DFT results

The reaction Hf(NMe2)4 → HfC8H24N4(H)* (in which the surface's O-H bond parts, with what it took from the surface in brackets; Hf(NMe2)4 = tetrakis(dimethylamido)hafnium) at a full inhibitor layer of HCOOH (bound by HCOOH + OH* → CHO2* + H2O; 6.7 per nm²), less one molecule per cell, on amorphous HfO₂ film surface with an areal OH density of 6.7/nm² (1.19 nm² cell) was studied in optB88-vdW//r2SCAN+rVV10 (remark: not checked against measurements; an unconfirmed saddle; one patch of a glass that a learned potential made), where its apparent barrier (transition state vs. separated reactants) equals -0.45 eV and its activation energy Ea referenced to the adsorbed state equals 0.96 eV.
Within transition-state theory on rev-vdW-DF2//r2SCAN+rVV10, MoCl5 adsorbed on bare Cu(110) (1.08 nm² cell, gas at 10 Pa) (remark: this method missed its lab check on desorption) is found to have a log10 of the fractional coverage of physisorbed or chemisorbed intact molecules in equilibrium with the gas at 250 °C, not counting reactions of 0.0.
The reaction [C6H5O3P]H* + Ru(EtCp)2 → [C6H5O3P]Ru(EtCp)* + EtCpH (Ru(EtCp)2 = bis(ethylcyclopentadienyl)ruthenium) at a full inhibitor layer of phenylphosphonic acid (bound by PhPO3H2 → PC6H6O3* + ½ H2; 4.5 per nm²) on TiN(100) (clean surface) (1.78 nm² cell, gas at 10 Pa) was studied in transition-state theory on r2SCAN+rVV10 (remark: not checked against measurements; from a constrained structure, not a true saddle; its electronic state is in doubt; the final products' energy is unknown; with estimated vibrations), where its base-10 logarithm of the per-site net rate in s⁻¹ at 150 °C, assuming no competing reactions equals -76.2, its base-10 logarithm of the per-site net rate in s⁻¹ at 250 °C, assuming no competing reactions equals -61.8 and its base-10 logarithm of the per-site net rate in s⁻¹ at 350 °C, assuming no competing reactions equals -52.0.
The reaction C8H20NSi* → CH2* + C7H18NSi* at a full inhibitor layer of (tert-butyl)(dimethylamino)dimethylsilane (bound by SiMe2(tBu)(NMe2) → SiC8H20N* + ½ H2; 2.0 per nm²) on bare (110) face of tungsten (1.48 nm² cell) was studied in optB88-vdW//r2SCAN+rVV10 (remark: r2SCAN+rVV10 missed its lab check on layers' densities and losses; the products may lie far above their lowest places), where its ΔE_rxn to the adsorbed products equals 0.27 eV.
Within r2SCAN+rVV10, the reaction Ru(EtCp)2 → C14H17Ru* + H* (by C-H scission; Ru(EtCp)2 = bis(ethylcyclopentadienyl)ruthenium) at a full inhibitor layer of (diethylamino)trimethylsilane (bound by SiMe3(NEt2) → SiC7H18N* + ½ H2; 1.9 per nm²) on bare (0001) face of ruthenium (1.57 nm² cell) (remark: not checked against measurements; the inhibitors move aside, over an unknown barrier) is found to have an apparent barrier (transition state vs. separated reactants) of 0.45 eV, an activation energy Ea referenced to the adsorbed state of 1.11 eV, a change in transition-state energy due to the inhibitor (inhibited − uninhibited, most favorable site on each) of 2.74 eV and a ΔE, separated reactants → adsorbed products of -0.42 eV.
Within r2SCAN+rVV10, the reaction N-H* + Hf(MeCp)2Me(OMe) → N-Hf(MeCp)2(OMe)* + CH4 (Hf(MeCp)2Me(OMe) = methoxo(methyl)bis(methylcyclopentadienyl)hafnium) on α-cristobalite SiO₂(101) slab terminated with NH₂ at 4.9 groups/nm² (1.63 nm² cell) (remark: this method missed its lab check on barriers; the slab has a lower form; the surface is metastable, as it has a lower form) is found to have an activation energy Ea referenced to the adsorbed state of 1.34 eV and an apparent barrier (transition state vs. separated reactants) of 0.38 eV.